TPSS predicts that HfSn3O8 (P2, #3) has a mean electron mass of 0.28 electron masses.
SCAN predicts that Rb3KNa2Li2Te4 (Fmm2, #42) has a mean electron mass of 0.25 electron masses.
r2SCAN+D3(BJ) gives a sheet of HfZrS2Se2 (C2/m) (5 layers) a mean electron mass of 0.47 electron masses.
r2SCAN gives Cd2ZnTe3 (C2, #5) a mean electron mass of 0.10 electron masses.
LDA gives HgZn2Te3 (Imm2) a mean electron mass of 0.05 electron masses.
r2SCAN predicts that CsTaAs2O8 (C2/m, #12) (remark: doubtful: two programs disagree under PBEsol) has a mean electron mass of 1.02 electron masses.
r2SCAN+D3(BJ) predicts that a nanosheet of GeGaSbSe (P3m1, #156) (thickness of 2 layers) has a mean electron mass of 0.16 electron masses.
r2SCAN predicts that Ba4SnGeP4 (P21, #4) has a mean electron mass of 0.59 electron masses.
r2SCAN gives ZnGa4As4S (R3m, #160) a mean electron mass of 0.07 electron masses.
rVV10 gives a nanosheet of MgCd2Cl6 (C2/m, #12) (thickness of 2 layers) a mean electron mass of 0.43 electron masses.
PBEsol predicts that KClF2 (R-3m) has a mean electron mass of 1.28 electron masses.
v2-sregTM predicts that BaMgSeSO8 (R3) has a mean electron mass of 0.68 electron masses.